Relaxed structures from a DFT study of interstitial H near the interface of HfSiO4 on Si(001)

They can include metastable forms and reference structures, such as a clean host or a free molecule. Learned potentials proposed many of the starting structures, and made any amorphous part.

A periodic cell (H5Hf19O88Si123, charge +1), relaxed in HSE06:
235
Lattice="10.8885 0 0 0 10.8885 0 -1.2979 0.0441 32.6726" pbc="T T T"
O 1.204 3.954 0.086
O 3.599 6.834 0.078
O 9.253 1.45 0.151
Si 4.826 5.787 0.442
Si 0.25 5.237 0.474
Si 5.633 10.267 0.474
Si 8.108 2.517 0.634
Si 7.436 8.678 0.643
Si 10.352 0.37 0.704
Si 2.554 7.936 0.733
Si 2.282 2.902 0.754
Si 9.329 4.2 1.735
Si 6.49 1.26 1.775
Si 6.456 6.893 1.793
Si 3.849 4.168 1.906
Si 3.846 9.545 1.863
Si 9.194 9.595 1.896
Si 1.048 1.434 2.053
Si 1.108 6.743 2.069
Si 7.896 5.516 3.086
Si 2.477 0.02 3.232
Si 5.202 2.711 3.151
Si 10.568 8.199 3.225
Si 7.865 0.052 3.286
Si 10.587 2.872 3.289
Si 5.134 8.17 3.28
Si 2.516 5.45 3.387
Si 6.574 4.114 4.492
Si 3.818 1.411 4.573
Si 9.235 1.453 4.599
Si 9.2 6.844 4.561
Si 1.091 9.551 4.567
Si 6.509 9.556 4.616
Si 1.089 4.127 4.682
Si 3.833 6.851 4.694
Si 10.627 0.064 5.907
Si 7.891 2.802 5.944
Si 5.232 5.457 5.933
Si 5.159 0.052 5.951
Si 2.456 2.738 5.974
Si 10.588 5.52 5.951
Si 2.437 8.226 5.978
Si 7.876 8.198 5.957
Si 1.087 1.386 7.325
Si 6.534 1.425 7.285
Si 3.837 4.125 7.285
Si 9.253 4.146 7.321
Si 6.543 6.829 7.335
Si 1.066 6.869 7.307
Si 3.802 9.59 7.33
Si 9.265 9.586 7.266
Si 7.903 0.055 8.62
Si 5.189 2.78 8.647
Si 2.46 5.502 8.618
Si -0.275 8.242 8.648
Si 2.447 0.049 8.698
Si -0.269 2.774 8.667
Si 7.909 5.491 8.701
Si 5.168 8.21 8.672
Si 3.841 1.434 10.005
Si 9.237 1.404 10.009
Si 1.123 4.149 9.993
Si 6.528 4.124 10.041
Si 3.784 6.852 10.023
Si 9.271 6.89 10.017
Si 1.081 9.563 10.04
Si 6.558 9.589 10.001
Si 5.198 0.069 11.35
Si 2.515 2.82 11.349
Si -0.226 5.535 11.333
Si -0.29 0.045 11.361
Si 7.868 2.737 11.392
Si 5.159 5.503 11.374
Si 2.439 8.207 11.411
Si 7.908 8.238 11.381
Si 1.145 1.418 12.607
Si 9.273 4.164 12.614
Si 6.506 6.886 12.708
Si 3.85 9.599 12.697
Si 6.499 1.387 12.806
Si 3.846 4.158 12.793
Si 1.086 6.847 12.799
Si 9.256 9.589 12.77
Si -0.185 2.823 13.874
Si 2.484 0.091 13.998
Si 7.887 5.481 13.967
Si -0.3 8.215 14.147
Si 5.187 8.276 14.106
Si 5.158 2.768 14.198
Si 2.497 5.523 14.164
Si 7.852 10.885 14.159
Si 9.348 1.48 15.186
Si 1.097 4.09 15.383
Si 9.098 6.864 15.412
Si 1.176 9.614 15.376
Si 3.707 1.421 15.53
Si 6.595 4.175 15.453
Si 3.87 6.919 15.521
Si 6.541 9.51 15.648
Si -0.114 0.261 16.547
Si -0.461 5.352 16.537
Si 8.389 3.103 16.553
Si 5.638 5.921 16.682
Si 2.76 8.581 16.806
Si 4.939 10.795 16.825
Si 2.03 2.501 16.864
Si 7.339 7.573 16.89
O 9.418 4.202 17.193
O 0.868 1.37 17.304
O 3.902 9.653 17.505
H 9.972 10.441 17.578
O 0.297 6.244 17.651
H 7.426 1.526 17.854
O 8.123 2.19 17.963
O 5.565 0.739 18.115
H 5.268 5.494 18.053
O 2.388 3.022 18.346
O 2.077 8.283 18.265
O 7.623 7.565 18.515
Hf 0.601 7.209 19.298
O 2.824 0.482 19.606
Si 5.765 1.02 19.699
O 9.854 8.604 19.783
O -0.318 0.438 19.854
Hf 1.659 2.033 19.945
Hf 3.142 9.47 19.874
O 7.346 0.899 19.979
Hf 9.037 1.892 20.014
O 9.842 5.965 20.029
O 4.159 7.74 20.148
O 5.197 2.441 20.179
O -0.096 3.269 20.159
O 4.387 5.026 20.245
O 1.974 6.209 20.203
O 8.398 3.742 20.385
Hf 8.222 7.339 20.386
O 1.227 9.102 20.39
Si -0.227 9.83 20.529
O 5.277 10.565 20.562
Si 9.797 4.471 20.713
Si 3.523 6.346 20.69
Si 4.32 3.577 20.961
O 2.803 3.102 21.088
O 7.482 9.046 21.357
O 7.047 6.248 21.663
Si 6.345 10.157 21.776
O 1.356 0.943 21.989
O 9.269 1.616 22.028
O 3.149 9.707 22.088
O -0.646 9.898 22.079
O 9.976 4.763 22.3
O 3.515 6.463 22.294
O 9.259 7.373 22.398
O 6.897 0.567 22.544
O 4.936 3.809 22.486
Si 2.644 0.241 22.755
O 5.617 9.185 22.849
O 3.83 1.268 22.981
Si 8.005 1.638 23.097
Si 9.627 6.034 23.25
O 7.393 3.097 23.312
Hf 6.513 4.977 23.326
Hf 7.316 7.89 23.291
Hf -0.165 0.331 23.363
Hf 3.955 8.046 23.355
O 5.663 6.86 23.885
O 1.967 7.921 24.033
O 8.198 5.9 24.059
O 1.839 10.813 24.147
Hf 4.513 2.662 24.205
O 8.887 0.942 24.298
O -0.047 6.14 24.276
O 7.806 9.105 24.683
Si 1.271 6.76 24.944
O 5.745 1.357 24.962
O -0.266 9.974 24.982
O 5.611 4.333 25.144
O 2.398 5.622 25.216
O 3.879 9.05 25.207
O 2.964 3.082 25.345
Hf 1.715 9.379 25.793
Hf 8.835 10.284 25.831
Si 2.496 4.357 26.227
O 0.947 7.621 26.266
Si 5.903 1.089 26.528
Si 4.487 9.238 26.703
O 7.412 0.632 26.92
O 4.99 10.738 26.931
O 9.796 1.136 26.953
O 1.047 4.257 26.955
O 5.636 8.177 27.102
Hf 5.691 4.397 27.227
O 1.142 10.589 27.244
O 5.608 2.468 27.277
O 3.577 4.591 27.438
O 8.951 9.131 27.418
O 3.135 9.115 27.562
O 7.606 4.7 27.734
Si 0.17 0.757 27.84
O 1.11 1.991 28.389
O 5.152 6.136 28.644
Hf 8.369 1.083 28.691
Si 5.768 7.641 28.654
Hf 0.574 4.073 28.8
O 9.542 3.187 28.877
Si 8.448 8.867 28.925
Si 8.629 4.582 28.983
O 7.353 7.664 29.024
O 3.533 0.822 29.051
O -0.937 5.584 29.067
O -0.629 0.308 29.206
O 5.247 3.806 29.529
O 7.817 10.248 29.465
Si 2.302 1.67 29.558
O 4.873 8.553 29.614
Hf 3.657 5.029 29.718
O 1.599 5.689 29.655
Hf 3.325 9.778 29.724
O 7.144 2.064 29.788
O -1.106 8.497 29.834
O 2.395 3.281 29.876
O 1.593 8.76 29.95
O 7.71 4.538 30.322
Si 6.534 3.395 30.432
Hf 0.168 7.008 30.417
O 1.578 0.63 30.58
Hf 0.166 10.087 30.756
O 3.959 5.381 31.595
O 3.851 10.28 31.596
O -0.955 6.101 31.737
H 6.563 8.331 31.945
O 6.107 3.195 31.965
O 0.392 8.424 32.072
O -1.041 10.803 32.066
H 1.673 2.245 32.322

A periodic cell (H5Hf19O88Si123, charge +1), relaxed in HSE06:
235
Lattice="10.8885 0 0 0 10.8885 0 -1.2979 0.0441 32.6726" pbc="T T T"
O 1.184 3.936 0.1
O 3.584 6.812 0.098
O 9.238 1.424 0.161
Si 0.238 5.226 0.478
Si 4.814 5.77 0.456
Si 5.619 10.247 0.477
Si 8.098 2.497 0.638
Si 10.341 0.344 0.706
Si 2.544 7.923 0.742
Si 7.417 8.653 0.656
Si 2.262 2.885 0.77
Si 9.314 4.181 1.743
Si 6.474 1.241 1.779
Si 6.437 6.871 1.813
Si 3.831 4.149 1.92
Si 3.833 9.526 1.874
Si 9.177 9.572 1.903
Si 1.027 1.411 2.064
Si 1.091 6.73 2.076
Si 7.875 5.486 3.1
Si 5.179 2.683 3.161
Si 10.544 8.172 3.237
Si 2.454 10.882 3.244
Si 7.843 0.028 3.293
Si 10.562 2.846 3.301
Si 5.111 8.147 3.296
Si 2.492 5.428 3.397
Si 6.549 4.085 4.505
Si 3.794 1.383 4.585
Si 9.209 1.426 4.613
Si 9.176 6.814 4.575
Si 1.067 9.523 4.58
Si 6.486 9.531 4.629
Si 1.065 4.101 4.692
Si 3.807 6.826 4.709
Si 10.598 0.031 5.921
Si 5.203 5.425 5.946
Si 5.13 0.021 5.966
Si 2.428 2.707 5.985
Si 7.86 2.769 5.961
Si 10.56 5.486 5.967
Si 2.407 8.195 5.994
Si 7.848 8.165 5.97
Si 1.058 1.353 7.338
Si 6.5 1.392 7.304
Si 3.805 4.091 7.299
Si 9.222 4.111 7.338
Si 1.036 6.834 7.323
Si 6.514 6.796 7.348
Si 9.236 9.55 7.281
Si 3.772 9.558 7.346
Si 7.867 0.014 8.634
Si 2.426 5.462 8.635
Si 2.412 0.012 8.717
Si -0.304 2.732 8.682
Si 5.15 2.744 8.668
Si 7.873 5.454 8.72
Si -0.31 8.201 8.666
Si 5.135 8.172 8.687
Si 3.801 1.398 10.03
Si 9.199 1.36 10.024
Si 1.086 4.108 10.01
Si 3.751 6.811 10.037
Si 9.236 6.847 10.04
Si 6.525 9.547 10.02
Si 6.489 4.087 10.061
Si 1.045 9.521 10.057
Si 5.163 0.029 11.367
Si 7.83 2.692 11.405
Si 2.464 2.777 11.377
Si -0.267 5.483 11.357
Si 5.118 5.465 11.398
Si 2.4 8.159 11.425
Si 7.869 8.191 11.405
Si -0.337 10.882 11.378
Si 1.078 1.374 12.628
Si 9.23 4.109 12.64
Si 6.472 6.839 12.739
Si 3.811 9.555 12.704
Si 6.468 1.344 12.825
Si 3.797 4.12 12.814
Si 1.049 6.795 12.815
Si 9.216 9.537 12.801
Si -0.259 2.755 13.921
Si 2.427 0.039 13.992
Si 7.845 5.418 13.999
Si 5.148 8.241 14.121
Si 5.12 2.731 14.204
Si 2.443 5.473 14.2
Si -0.34 8.146 14.169
Si 7.817 10.845 14.19
Si 9.287 1.425 15.277
Si 1.032 4.024 15.41
Si 9.07 6.785 15.445
Si 1.137 9.555 15.379
Si 3.654 1.378 15.499
Si 6.548 4.116 15.491
Si 3.839 6.879 15.533
Si 6.505 9.473 15.67
Si -0.139 0.184 16.58
Si -0.531 5.244 16.603
Si 8.276 3.003 16.671
Si 5.603 5.885 16.698
Si 2.733 8.542 16.808
Si 4.89 10.783 16.806
Si 1.994 2.435 16.869
Si 7.313 7.534 16.889
O 0.882 1.266 17.331
O 9.341 4.099 17.271
O 3.841 9.66 17.531
H 9.972 10.346 17.615
O 0.285 6.119 17.694
H 7.064 1.597 18.04
O 5.421 0.824 18.103
O 7.903 2.101 18.073
H 5.23 5.475 18.074
O 2.066 8.204 18.26
O 2.352 2.968 18.353
O 7.632 7.539 18.497
Hf 0.597 7.157 19.291
O 3.179 0.659 19.596
Si 4.797 1.01 19.606
O -0.318 0.455 19.832
O 9.938 8.563 19.762
Hf 3.208 9.422 19.89
Hf 1.56 2.122 20.002
O 9.822 5.896 20.01
Hf 8.9 1.73 20.061
O 4.158 7.74 20.053
O 5.113 2.463 20.205
O -0.099 3.26 20.173
O 4.363 5.061 20.25
O 7.516 0.438 20.283
O 1.966 6.257 20.306
O 1.289 9.234 20.325
O 8.359 3.645 20.397
Hf 8.247 7.302 20.366
Si -0.212 9.839 20.503
O 5.223 10.551 20.457
Si 9.734 4.41 20.719
Si 3.533 6.383 20.721
Si 4.284 3.639 21.011
O 2.744 3.19 21.09
O 7.621 9.019 21.256
Si 6.63 10.37 21.442
O 7.067 6.246 21.658
O 1.405 0.956 21.884
O 3.191 9.779 22.042
O 9.314 1.663 22.084
O -0.607 9.92 22.057
O 9.945 4.739 22.294
O 3.644 6.605 22.294
O 9.307 7.375 22.337
O 4.938 3.882 22.5
O 6.931 0.583 22.639
O 5.757 9.259 22.591
Si 2.683 0.306 22.717
O 3.838 1.369 22.928
Si 8.022 1.677 23.143
Si 9.67 6.054 23.216
Hf 7.368 8.022 23.195
Hf -0.154 0.374 23.341
Hf 4.149 8.207 23.335
O 7.376 3.128 23.368
Hf 6.566 5.056 23.356
O 5.757 6.985 23.893
O 2.114 7.989 24.033
O 8.264 5.932 24.055
O 1.86 10.893 24.094
Hf 4.568 2.702 24.22
O 0.065 6.197 24.155
O 8.941 1.004 24.337
O 7.863 9.165 24.649
Si 1.356 6.818 24.88
O 5.692 1.331 25.011
O -0.226 10.022 24.952
O 5.63 4.394 25.161
O 2.438 5.655 25.216
O 3.99 9.218 25.171
O 3.007 3.119 25.341
Hf 1.769 9.424 25.747
Hf 8.875 10.322 25.821
Si 2.523 4.391 26.224
O 0.967 7.678 26.191
Si 5.921 1.11 26.574
Si 4.534 9.283 26.703
O 7.453 0.684 26.913
O 1.071 4.274 26.947
O -1.056 1.167 26.96
O 5.649 8.176 27.079
O 5.063 10.749 27.07
Hf 5.711 4.434 27.239
O 1.194 10.637 27.204
O 5.633 2.506 27.291
O 8.979 9.163 27.411
O 3.591 4.617 27.451
O 3.155 9.122 27.513
O 7.626 4.722 27.75
Si 0.21 0.775 27.833
O 1.13 2.013 28.407
Si 5.791 7.66 28.636
Hf 8.41 1.104 28.687
O 5.177 6.154 28.654
Hf 0.595 4.093 28.792
O 9.564 3.202 28.887
Si 8.473 8.89 28.915
Si 8.645 4.592 28.998
O 7.374 7.691 29.008
O 3.533 0.845 29.08
O -0.923 5.597 29.077
O -0.588 0.301 29.192
O 5.26 3.824 29.543
O 7.849 10.271 29.463
Si 2.306 1.694 29.59
O 4.893 8.576 29.591
Hf 3.672 5.044 29.725
O 1.613 5.711 29.656
Hf 3.344 9.79 29.71
O 7.165 2.077 29.779
O -1.089 8.505 29.831
O 2.405 3.307 29.896
O 1.611 8.787 29.942
O 7.726 4.542 30.339
Si 6.548 3.397 30.435
Hf 0.169 7.011 30.423
O 1.574 0.666 30.616
Hf 0.185 10.099 30.76
O 3.961 5.381 31.61
O 3.844 10.262 31.597
O -0.95 6.095 31.745
O 6.113 3.18 31.965
H 6.541 8.296 31.959
O 0.405 8.42 32.07
O -1.047 10.785 32.07
H 1.659 2.229 32.344

A periodic cell (H5Hf19O88Si123, net moment 1 μB), relaxed in HSE06:
235
Lattice="10.8885 0 0 0 10.8885 0 -1.2979 0.0441 32.6726" pbc="T T T"
O 1.199 3.936 0.094
O 3.598 6.815 0.1
O 9.251 1.423 0.162
Si 4.827 5.769 0.448
Si 0.249 5.223 0.472
Si 5.626 10.244 0.459
Si 8.11 2.495 0.639
Si 7.429 8.653 0.643
Si 10.351 0.341 0.707
Si 2.551 7.922 0.733
Si 2.277 2.884 0.764
Si 9.329 4.178 1.74
Si 6.485 1.234 1.771
Si 6.453 6.869 1.802
Si 3.846 4.148 1.913
Si 3.845 9.525 1.863
Si 9.187 9.568 1.898
Si 1.043 1.409 2.057
Si 1.105 6.726 2.07
Si 7.891 5.486 3.092
Si 5.195 2.681 3.153
Si 10.558 8.17 3.229
Si 2.471 10.881 3.235
Si 7.855 0.024 3.287
Si 10.58 2.844 3.295
Si 5.126 8.145 3.283
Si 2.508 5.426 3.39
Si 6.567 4.081 4.496
Si 3.811 1.381 4.576
Si 9.226 1.422 4.602
Si 9.193 6.812 4.567
Si 1.084 9.521 4.57
Si 6.501 9.526 4.62
Si 1.083 4.098 4.686
Si 3.826 6.824 4.699
Si 10.617 0.029 5.911
Si 5.222 5.422 5.936
Si 5.148 0.017 5.955
Si 2.447 2.704 5.978
Si 7.881 2.766 5.951
Si 10.579 5.484 5.957
Si 2.427 8.194 5.983
Si 7.865 8.162 5.96
Si 1.077 1.35 7.329
Si 6.523 1.384 7.29
Si 3.828 4.088 7.289
Si 9.244 4.108 7.328
Si 1.058 6.832 7.312
Si 6.534 6.79 7.34
Si 9.254 9.546 7.268
Si 3.791 9.556 7.337
Si 2.447 5.459 8.624
Si 7.89 10.898 8.624
Si 2.432 0.011 8.707
Si -0.281 2.732 8.674
Si 5.176 2.737 8.65
Si 7.896 5.447 8.71
Si -0.291 8.198 8.65
Si 5.157 8.171 8.675
Si 3.827 1.397 10.014
Si 9.221 1.361 10.012
Si 1.113 4.105 10.004
Si 6.519 4.07 10.048
Si 3.776 6.808 10.024
Si 9.262 6.842 10.027
Si 1.058 9.522 10.042
Si 6.551 9.54 10.009
Si 5.192 0.031 11.348
Si -0.245 5.478 11.348
Si 7.856 2.682 11.407
Si 2.501 2.777 11.368
Si 5.143 5.449 11.372
Si 2.415 8.154 11.401
Si 7.899 8.184 11.393
Si -0.317 10.888 11.366
Si 1.111 1.376 12.611
Si 9.26 4.102 12.638
Si 6.516 6.803 12.713
Si 3.83 9.559 12.67
Si 6.485 1.334 12.825
Si 3.839 4.119 12.81
Si 1.074 6.795 12.802
Si 9.232 9.546 12.785
Si -0.209 2.761 13.913
Si 2.456 0.037 13.973
Si 7.864 5.386 14.011
Si 5.131 8.174 14.022
Si -0.315 8.162 14.14
Si 5.161 2.736 14.213
Si 2.484 5.483 14.182
Si 7.845 10.849 14.185
Si 9.322 1.444 15.247
Si 1.078 4.045 15.398
Si 9.083 6.813 15.399
Si 1.169 9.555 15.358
Si 3.683 1.369 15.476
Si 6.617 4.061 15.541
Si 3.875 6.89 15.525
Si 6.878 9.748 16.109
Si -0.114 0.187 16.547
Si -0.491 5.305 16.55
Si 5.622 5.854 16.673
Si 8.374 2.958 16.765
Si 2.757 8.554 16.804
Si 2.025 2.438 16.861
Si 7.319 7.497 16.881
Si 4.916 10.828 16.85
H 7.793 10.36 17.141
O 9.379 4.193 17.197
O 0.913 1.266 17.288
O 3.854 9.67 17.517
H 10.048 10.326 17.596
O 0.299 6.194 17.652
O 5.276 0.91 18.128
O 8.219 2.068 18.09
H 5.217 5.486 18.052
O 2.082 8.22 18.255
O 2.353 2.958 18.356
O 7.644 7.446 18.491
Hf 0.58 7.183 19.282
Si 4.752 1.036 19.638
O 3.127 0.665 19.666
O -0.33 0.465 19.826
O 9.905 8.57 19.761
Hf 3.189 9.434 19.885
Hf 8.825 1.74 19.951
Hf 1.515 2.128 20.001
O 9.823 5.897 20.018
O 4.148 7.754 20.074
O -0.127 3.272 20.159
O 7.497 0.405 20.301
O 5.071 2.471 20.275
O 4.335 5.072 20.265
O 1.946 6.274 20.292
O 1.26 9.231 20.308
O 8.322 3.657 20.448
Hf 8.242 7.288 20.364
Si -0.239 9.856 20.489
O 5.191 10.558 20.466
Si 9.709 4.403 20.729
Si 3.507 6.398 20.723
Si 4.229 3.654 21.033
O 2.687 3.215 21.102
O 7.578 8.991 21.256
Si 6.613 10.373 21.432
O 7.051 6.235 21.672
O 1.371 0.973 21.895
O 9.317 1.666 22.107
O 3.154 9.78 22.051
O -0.623 9.915 22.05
O 9.945 4.745 22.303
O 3.595 6.616 22.3
O 9.282 7.372 22.354
O 4.882 3.91 22.525
O 5.726 9.255 22.601
Si 2.649 0.311 22.715
O 6.908 0.568 22.652
O 3.808 1.373 22.936
Si 8.007 1.672 23.122
Si 9.65 6.049 23.227
Hf 7.333 8.015 23.187
Hf -0.2 0.4 23.308
Hf 6.553 5.048 23.339
Hf 4.121 8.211 23.331
O 7.32 3.109 23.368
O 5.724 6.974 23.889
O 2.078 7.997 24.04
O 8.245 5.911 24.064
O 1.829 10.904 24.095
Hf 4.558 2.696 24.213
O 0.037 6.195 24.18
O 8.894 0.999 24.349
O 7.841 9.136 24.662
Si 1.329 6.826 24.893
O 5.656 1.315 25.027
O -0.25 10.035 24.951
O 5.621 4.389 25.177
O 2.421 5.673 25.235
O 3.955 9.223 25.179
O 3.001 3.13 25.341
Hf 1.724 9.443 25.723
Hf 8.847 10.323 25.798
Si 2.516 4.397 26.224
O 0.941 7.692 26.201
Si 5.898 1.102 26.586
Si 4.506 9.28 26.705
O 7.432 0.679 26.922
O 9.815 1.178 26.967
O 1.064 4.272 26.952
O 5.623 8.169 27.077
O 5.049 10.738 27.091
Hf 5.705 4.427 27.223
O 1.188 10.647 27.208
O 5.622 2.499 27.309
O 8.969 9.184 27.415
O 3.582 4.615 27.457
O 3.141 9.119 27.536
O 7.621 4.717 27.747
Si 0.194 0.778 27.829
O 1.115 2.013 28.414
Si 5.781 7.654 28.63
Hf 8.397 1.095 28.683
O 5.177 6.145 28.653
Hf 0.587 4.091 28.793
O 9.558 3.206 28.893
Si 8.462 8.895 28.91
Si 8.637 4.593 28.995
O 7.365 7.692 28.998
O 3.52 0.843 29.082
O -0.932 5.601 29.075
O -0.599 0.299 29.192
O 7.837 10.268 29.478
Si 2.293 1.692 29.592
O 5.248 3.814 29.561
O 4.886 8.562 29.598
Hf 3.671 5.039 29.714
O 1.606 5.71 29.657
Hf 3.336 9.78 29.685
O 7.168 2.077 29.788
O -1.1 8.502 29.829
O 2.395 3.304 29.899
O 1.6 8.782 29.937
O 7.718 4.548 30.337
Si 6.546 3.397 30.439
Hf 0.161 7.01 30.41
O 1.561 0.667 30.621
Hf 0.179 10.095 30.75
O 3.965 5.381 31.603
O 3.844 10.26 31.584
O -0.951 6.092 31.741
H 6.56 8.295 31.949
O 6.122 3.183 31.973
O 0.407 8.414 32.066
O -1.043 10.775 32.072
H 1.675 2.229 32.338

A periodic cell (H5Hf19O88Si123, charge -1), relaxed in HSE06:
235
Lattice="10.8885 0 0 0 10.8885 0 -1.2979 0.0441 32.6726" pbc="T T T"
O 1.197 3.934 0.099
O 3.598 6.811 0.1
O 9.257 1.419 0.164
Si 4.83 5.767 0.444
Si 0.252 5.226 0.473
Si 5.627 10.242 0.456
Si 8.117 2.493 0.642
Si 7.429 8.65 0.648
Si 10.358 0.336 0.708
Si 2.554 7.922 0.735
Si 2.276 2.883 0.769
Si 9.331 4.178 1.745
Si 6.486 1.234 1.771
Si 6.451 6.867 1.806
Si 3.847 4.148 1.914
Si 3.846 9.524 1.866
Si 9.188 9.567 1.901
Si 1.043 1.407 2.063
Si 1.105 6.728 2.072
Si 7.888 5.483 3.098
Si 5.193 2.679 3.157
Si 10.556 8.168 3.235
Si 2.469 10.878 3.241
Si 7.853 0.023 3.29
Si 10.579 2.842 3.301
Si 5.125 8.143 3.289
Si 2.506 5.425 3.393
Si 6.562 4.08 4.504
Si 3.807 1.38 4.583
Si 9.222 1.421 4.61
Si 9.189 6.811 4.574
Si 1.079 9.52 4.578
Si 6.498 9.525 4.627
Si 1.081 4.097 4.692
Si 3.822 6.822 4.705
Si 10.609 0.027 5.922
Si 5.215 5.42 5.947
Si 5.141 0.014 5.963
Si 2.441 2.703 5.987
Si 7.874 2.763 5.96
Si 10.573 5.482 5.965
Si 2.421 8.191 5.989
Si 7.86 8.161 5.971
Si 1.07 1.349 7.34
Si 6.512 1.383 7.3
Si 3.819 4.086 7.303
Si 9.236 4.108 7.336
Si 1.051 6.831 7.32
Si 9.247 9.545 7.284
Si 3.783 9.553 7.346
Si 6.526 6.791 7.351
Si 2.438 5.46 8.637
Si 7.872 10.894 8.639
Si -0.292 2.732 8.685
Si 5.165 2.732 8.666
Si 7.888 5.448 8.721
Si -0.292 8.197 8.664
Si 5.144 8.168 8.69
Si 2.424 10.896 8.719
Si 3.817 1.387 10.033
Si 9.203 1.361 10.019
Si 1.101 4.106 10.014
Si 3.761 6.808 10.043
Si 9.255 6.845 10.037
Si 6.529 9.54 10.031
Si 6.501 4.076 10.058
Si 1.057 9.517 10.062
Si 5.164 0.016 11.389
Si 7.835 2.684 11.413
Si 2.485 2.773 11.374
Si -0.253 5.483 11.361
Si 5.133 5.453 11.392
Si 2.417 8.161 11.436
Si 7.883 8.178 11.402
Si -0.332 10.887 11.368
Si 1.097 1.368 12.614
Si 9.241 4.104 12.637
Si 6.493 6.815 12.733
Si 3.819 9.543 12.745
Si 6.471 1.339 12.843
Si 3.823 4.108 12.817
Si 1.064 6.795 12.823
Si 9.214 9.55 12.785
Si -0.241 2.748 13.899
Si 2.405 0.032 14.013
Si 7.843 5.384 14.009
Si -0.338 8.174 14.147
Si 5.176 8.204 14.13
Si 5.133 2.729 14.239
Si 2.477 5.466 14.196
Si 7.826 10.843 14.205
Si 9.292 1.451 15.26
Si 1.038 4.038 15.384
Si 9.064 6.819 15.392
Si 1.12 9.542 15.403
Si 3.643 1.371 15.508
Si 6.602 4.065 15.55
Si 3.856 6.864 15.541
H 3.767 9.532 15.652
Si 6.487 9.48 15.678
Si -0.508 5.316 16.539
Si -0.16 0.192 16.556
Si 5.624 5.861 16.685
Si 2.895 8.68 16.736
Si 8.359 2.975 16.767
Si 4.851 10.767 16.845
Si 1.984 2.445 16.85
Si 7.316 7.539 16.864
O 9.36 4.212 17.201
O 0.883 1.265 17.296
O 0.3 6.199 17.631
H 9.944 10.377 17.601
O 3.937 9.682 17.803
O 5.347 0.894 18.082
O 8.226 2.078 18.092
H 5.264 5.488 18.075
O 2.139 8.255 18.211
O 2.329 2.978 18.339
O 7.658 7.539 18.472
Hf 0.656 7.242 19.21
Si 4.796 1.045 19.586
O 3.165 0.703 19.667
O 9.949 8.594 19.74
O -0.29 0.492 19.828
Hf 3.235 9.437 19.823
Hf 8.863 1.769 19.942
Hf 1.542 2.127 19.986
O 9.84 5.922 19.991
O -0.106 3.284 20.148
O 5.105 2.49 20.226
O 4.173 7.763 20.157
O 7.548 0.425 20.303
O 4.346 5.09 20.267
O 1.956 6.292 20.277
Hf 8.291 7.321 20.328
O 1.301 9.265 20.29
O 8.35 3.678 20.449
Si -0.195 9.875 20.476
O 5.231 10.587 20.455
Si 9.741 4.433 20.704
Si 3.505 6.4 20.748
Si 4.258 3.655 21.003
O 2.718 3.216 21.089
O 7.611 9.011 21.243
Si 6.644 10.394 21.413
O 7.091 6.254 21.648
O 1.393 0.989 21.907
O -0.589 9.93 22.038
O 9.347 1.684 22.115
O 3.185 9.798 22.076
O 9.985 4.771 22.281
O 3.57 6.587 22.334
O 9.31 7.397 22.346
O 4.922 3.91 22.496
O 6.933 0.58 22.646
O 5.755 9.266 22.587
Si 2.674 0.324 22.719
O 3.827 1.392 22.945
Si 8.028 1.684 23.118
Si 9.676 6.068 23.207
Hf 7.351 8.03 23.157
Hf -0.176 0.415 23.293
Hf 6.581 5.074 23.295
Hf 4.124 8.227 23.288
O 7.334 3.117 23.369
O 5.747 6.978 23.849
O 8.271 5.913 24.043
O 2.082 8.017 24.035
O 1.851 0.038 24.105
Hf 4.603 2.713 24.188
O 0.052 6.205 24.181
O 8.909 1.005 24.35
O 7.861 9.13 24.659
Si 1.343 6.84 24.887
O -0.23 10.042 24.947
O 5.692 1.331 25.018
O 5.652 4.412 25.171
O 2.438 5.69 25.237
O 3.975 9.211 25.166
O 3.044 3.15 25.328
Hf 1.737 9.455 25.704
Hf 8.863 10.324 25.779
Si 2.545 4.407 26.212
O 0.958 7.704 26.199
Si 5.918 1.112 26.574
Si 4.527 9.284 26.689
O 7.447 0.677 26.921
O 1.094 4.268 26.945
O -1.056 1.183 26.968
O 5.648 8.181 27.075
O 5.059 10.749 27.069
Hf 5.728 4.436 27.195
O 1.207 10.643 27.214
O 5.648 2.508 27.306
O 8.988 9.196 27.413
O 3.606 4.624 27.453
O 3.17 9.123 27.536
O 7.642 4.723 27.741
Si 0.211 0.775 27.826
O 1.13 2.013 28.413
O 5.2 6.149 28.649
Si 5.801 7.66 28.625
Hf 8.413 1.093 28.674
Hf 0.608 4.093 28.783
O 9.578 3.21 28.888
Si 8.481 8.9 28.904
Si 8.655 4.596 28.989
O 7.385 7.696 28.995
O 3.535 0.843 29.086
O -0.914 5.605 29.071
O -0.583 0.299 29.192
O 7.853 10.27 29.48
Si 2.306 1.693 29.591
O 5.262 3.813 29.57
O 4.907 8.562 29.6
Hf 3.695 5.04 29.703
O 1.622 5.712 29.651
Hf 3.352 9.774 29.672
O 7.189 2.079 29.786
O -1.083 8.504 29.827
O 2.412 3.307 29.893
O 1.615 8.783 29.936
O 7.736 4.55 30.333
Si 6.566 3.397 30.437
Hf 0.176 7.01 30.407
O 1.571 0.674 30.623
Hf 0.194 10.098 30.75
O 3.97 5.386 31.599
O 3.851 10.254 31.58
O -0.937 6.092 31.739
O 6.141 3.184 31.972
H 6.56 8.291 31.955
O 0.417 8.416 32.064
O -1.033 10.773 32.074
H 1.671 2.228 32.341
